Computed values

Crystal; Symmetry; Case; Functional; Remark; Result; lab value
monoclinic Cs2CaCd2S4; C2/m; neutral Cd monovacancy, simulation box of 36 atoms; DD-PBE0; doubtful; net spin magnetization integrated over the cell 2 Bohr magnetons; -
rhombohedral CsNdS2; R-3m; -; r²SCAN+SOC; -; net spin moment 0.7 μ_B/atom; -
gamma-Ni2SiO4; -; H on the O site, H doping level: 12.5%; DSH; doubtful; theoretical largest energy gap near the Fermi level 2.194 eV; -
rhombohedral MnGa; R-3m; -; PBEsol; -; "DOS within ~0.4 eV of EF 0.915 states/eV per atom; spin polarisation of the electronic states near the Fermi level 23.12 %; maximum local spin moment 1.986 Bohr magnetons"; -
Rh5Ga2Ge; Pbam; neutral Ga vacancy, 32-atom cell, from the pure elements; PET-OMAD-S (machine-learned potential); -; defect formation energy 3.1 eV; -
tetragonal MgAuZn2(100) surface; I-4m2; slab thickness = 12.2 Å; r²SCAN+SOC; -; theoretical band gap 0.0 eV; -
tetragonal CaRh2GaSi; I4mm; Sn on the Ga site, on 1 of 5 sublattice sites; BEEF-vdW; -; ΔE_sub 0.5 eV; -
tetragonal AlSb(100) surface; P4_2/mnm; slab thickness = 18.7 Å; HISS+SOC; -; EA 4.7 eV; AlSb (cubic, F-43m): electron affinity 3.6 eV
tetragonal WCo2Pt(100) surface; I-4m2; slab thickness = 9.1 Å; SevenNet-l3i5 (machine-learned potential); -; γ_surf 2.6 J m⁻²; -
MgCdSe2; P-4m2; As substituting for Se, 1 in 16; WC; doubtful: it includes the strain energy of another functional's geometry; ΔE_sub 2.6 eV; -
monoclinic Hf4Ti2Al3C3; C2/c; N on the C site (site 2 of 2), on 1 of 6 sublattice sites; HSE06; doubtful; ΔE_sub -1.6 eV; -
orthorhombic MoWTe4; Pmn2_1; -; PBEsol+DMFT; -; "largest persistent d-electron local moment in the paramagnet 0.033 Bohr magnetons; largest unscreened (instantaneous) d-shell local moment 1.737 Bohr magnetons; quasiparticle mass enhancement 1.028"; -
orthorhombic BaCaSn2O6; Pmn2_1; neutral Sn monovacancy, simulation box of 40 atoms; PBEsol; -; "theoretical largest energy gap near the Fermi level 1.920 eV; theoretical energy gap between occupied and unoccupied states 0.000 eV"; -
orthorhombic VRuCoPt; Pmmm; neutral antisite Pt on the vanadium sublattice, simulation box of 32 atoms; HSEsol; -; DOS within ~0.4 eV of EF 0.508 states/eV per atom; -
PdNi; -; film, in (11-20) orientation,, approximately 8 Å thick, with Pt on the outermost Pd sites; HSE06; -; net spin moment 0.7 μ_B/atom; -
orthorhombic Ru3Co3CuNi; Pmm2; -; HSE06; -; theoretical band gap 0.0 eV; -
monoclinic Mg2Ag4Ga2OF13; Pm; middle dopant–dopant configuration; PBEsol; -; "net spin magnetization integrated over the cell 2 Bohr magnetons; maximum local spin moment 0.393 Bohr magnetons; pairwise interaction energy ΔE_int (positive = repulsive) -0.046 eV"; -
trigonal Hf2Zr3MoN6; P31m; neutral Hf monovacancy, 36-atom host supercell, chemical potentials taken from the elemental phases; HSE06; doubtful: it includes the strain energy of another functional's geometry; defect formation energy 5.4 eV; -
tetragonal HfCo2Al5; I4/mmm; Au on the Co site, on 1 of 8 sublattice sites; r2SCAN; -; "lattice parameter along the a axis 3.963 Å; unit-cell parameter c 14.66 Å; ⟨dNN⟩ (dopant site, 12-fold coordination) 2.665 Å; change in average atomic volume 1.926 %"; -
tetragonal Sr3Ag2Fe2O5S2; I4/mmm; neutral Fe monovacancy, 28-atom host supercell, chemical potentials taken from the elemental phases; WC; "not the ground state; doubtful: it includes the strain energy of another functional's geometry"; defect formation energy 2.5 eV; -
TlCoCl3; P63/mmc; (10-10) surface, 5.9 Å film; PBEsol; -; "DOS within ~0.2 eV of EF 0.824 states/eV per atom; spin polarisation of the electronic states near the Fermi level -94.30 %; maximum local spin moment 2.434 Bohr magnetons"; -
orthorhombic NiPS(100) surface; Pca2_1; slab thickness = 10.9 Å; r2SCAN; -; γ_surf 0.5 J m⁻²; -
hexagonal LaPdP(11-20) surface; P6_3/mmc; slab thickness = 8.5 Å; HISS; doubtful: it includes the strain energy of another functional's geometry; γ_surf 1.3 J m⁻²; -
orthorhombic TiNbSi4; F222; -; r2SCAN; -; DOS within ~0.4 eV of EF 0.268 states/eV per atom; -
TiAg2Al9; P4/mmm; Mg substituting for Ag, 1 in 8; optB88-vdW; -; DOS within ~0.4 eV of EF 0.406 states/eV per atom; -
trigonal ZrNbTe4; P-3m1; neutral antisite Te on the Nb sublattice, simulation box of 24 atoms; rVV10; -; DOS within ~0.4 eV of EF 0.568 states/eV per atom; -
rhombohedral BeHg6Te7; R3; neutral Te monovacancy (site 3 of 3), 28-atom host supercell, chemical potentials taken from the elemental phases; PBEsol; -; defect formation energy 1.5 eV; -
Pb2SeTe; Pmmn; -; r2SCAN; -; "lattice parameter along the a axis 4.416 Å; lattice constant b 7.722 Å; unit-cell parameter c 7.646 Å"; -
tetragonal Cu2Al(001) surface; I4_1/amd; slab thickness = 11.1 Å; HISS; -; DOS within ~0.2 eV of EF 0.207 states/eV per atom; -
ScCuZnAl; F-43m; neutral Sc-on-Cu antisite, 32-atom cell; r2SCAN; -; "average outward displacement of the defect's nearest neighbors 0.117 Å; max. displacement of host atoms 0.143 Å"; -
rhombohedral CdHgO2(11-20) surface; R-3m; slab thickness = 5.2 Å; PBEsol; -; EA 4.4 eV; -
monoclinic V5S8; C2/m; Ni on the vanadium site (site 1 of 3), on 1 of 10 sublattice sites; PBEsol; -; "DOS within ~0.4 eV of EF 0.726 states/eV per atom; spin polarisation of the electronic states near the Fermi level 11.39 %; net spin magnetization integrated over the cell 3.962 Bohr magnetons; maximum local spin moment 1.276 Bohr magnetons"; -